Calculated properties

Formula; Symmetry; System; Functional; Remark; Result
Ba2LaTaO6; R-3; +2.4% biaxial strain in the (10-10) plane; r2SCAN; -; "strain energy 6.400 meV per atom; average in-plane normal stress (+ tensile, − compressive) 3.642 GPa"
rhombohedral La2GaFeO6; R-3, no. 148; -; HISS; not the ground state; magnetic moment per atom 0.50 μ_B/atom
ZnHgSSe; Cc; -; r2SCAN; -; E_f -0.57 eV/atom
hexagonal Zr3Ti3Si2P; P-62m, no. 189; -; HSE06; -; calculated Eg 0.00 eV
tetragonal SnTiGe2Te2; P4mm, no. 99; +2.4% strain along [001], no Poisson relaxation; LDA; -; calculated Eg 0.00 eV
AlBAs2; P-4m2; +1.5% biaxial strain in the (001) plane, other dimensions held; PET-MAD-S 1.6 (machine-learned potential); without LO-TO splitting; top zone-centre optical mode 629 cm⁻¹
tetragonal YHfZr2; P4/mmm, no. 123; -; HISS+SOC; -; "electronic DOS in a window of about ±0.2 eV centered on the Fermi energy 1.417 states/eV per atom; average vF 2.726 10⁵ m/s"
Ga4As3Sb; P-4m2; on the lattice of In4As3Sb; r2SCAN; -; "average nearest-neighbour interatomic distance 2.681 Å; Ga-site bond length averaged over the 4 nearest neighbours 2.696 Å"
trigonal GaPSiSe; P3m1, no. 156; -; PET-OMat-S+D3(BJ) (machine-learned potential); -; "elastic constant C44 15.85 GPa; Poisson's ratio (Voigt–Reuss–Hill average) 0.191"
orthorhombic CdHgZn3S5; Imm2, no. 44; -; LDA; -; cell volume per atom 20.9 Å³ per atom
B2NAs; Pmn21; -; HSE06; -; cell volume per atom 9.4 Å³ per atom
rhombohedral Sr2TeBr2; R-3m, no. 166; +2.25% strain along [0001], no Poisson relaxation; rVV10; -; "strain energy 1.244 meV per atom; longitudinal stress in uniaxial tension (+) or compression (−) 0.455 GPa"